DFT results

zircon-type hafnium silicate, Si monovacancy (VSi), charge 0, spin 1, about C1 symmetry, nucleus: O with 1 O at 1.21 Å and 2 Hf at 2.39 to 2.64 Å, 1.21 Å from the atom with the most spin by r2SCAN on HSE06 geometries (remark: a lower, rearranged state exists; the state is in doubt) -> quadrupole coupling eQVzz/h of ¹⁷O -10.9 MHz, net spin on the atom (in its Voronoi cell) 0.736 electrons
clean (110) surface of tungsten, tetrakis(dimethylamido)hafnium adsorbed on a full inhibitor layer of HCOOH (bound by HCOOH → CHO2* + ½ H2; 7.4 per nm²), less one molecule per cell,, 1.48 nm² cell by transition-state theory on r2SCAN+rVV10 (remark: not checked against measurements; a better pose may have been missed; with estimated vibrations) -> Arrhenius activation energy of molecular desorption (250 °C) 0.83 eV, log10 of the prefactor of molecular desorption in s⁻¹ (250 °C) 19.1, log10 of the rate constant of molecular desorption in s⁻¹ (150 °C) 9.1, log10 of the rate constant of molecular desorption in s⁻¹ (250 °C) 11.1, log10 of the rate constant of molecular desorption in s⁻¹ (350 °C) 12.3